Formula; Symmetry; System; Method; Remark; Substitution energy E_sub [eV]
LiCa3SbO6; R-3c, #167; Na dopant on a Ca site, 1 in 12; PBEsol+D3; doubtful: it includes the strain energy of another functional's geometry; 4.8
ilmenite NiTiO3; R-3, #148; P dopant on a Ti site, 1 in 8; r2SCAN; not the ground state; 5.4
Hf6ZrN7; C2/m, #12; O dopant on a N site (site 3 of 4), 1 in 21; PBEsol; -; -1.0
Mg2SiO4; P-3m1, #164; Cr dopant on a Si site, 1 in 6; MS2; doubtful: it includes the strain energy of another functional's geometry; 3.1
AuAg2; Immm, #71; Cd dopant on an Au site, 1 in 9; r2SCAN; doubtful; 0.0
Nb2MoSe2Te4; P3m1; P substituting for Se (site 1 of 2), 1 in 8; r2SCAN+rVV10; doubtful: the cells may differ in a second way, such as a distortion that only some of them made, so their differences needn't come from the stated change; 1.1
Ni3Sn2; C2/m, #12; As dopant on a Sn site (6-fold site), 1 in 12; PET-OMAD-S (machine-learned potential); -; 0.3
geikielite (MgTiO3); R-3, #148; Ir dopant on a Mg site, 1 in 8; LDA; doubtful: it includes the strain energy of another functional's geometry; 6.8
SnGeSi6; Pmm2, #25; In dopant on a Ge site, 1 in 4; PET-MAD-S 1.6 (machine-learned potential); -; 0.9
WCoPt2; I4/mmm, #139; Hf dopant on a W site, 1 in 9; r2SCAN; doubtful; -3.1
MoSn2; I4/mcm, #140; Cd dopant on a Sn site, 1 in 16; rSCAN; doubtful: it includes the strain energy of another functional's geometry; 0.9
1T-ZrTe2; -; Na dopant on a Zr site, 1 in 9; PET-OMat-S (machine-learned potential); doubtful: it includes the strain energy of another functional's geometry; 2.6